DFT results

Calculations on BiRbCl₂F₂ (space group P2₁/m) with hybrid DFT (HSE06) yield a calculated least direct gap of 5.21 eV.
Calculations on rubidium vanadium molybdenum oxide (RbVMoO₆) (space group P1) with hybrid DFT (HSE06) yield a calculated least direct gap of 3.71 eV and a density of 3.98 g/cm³.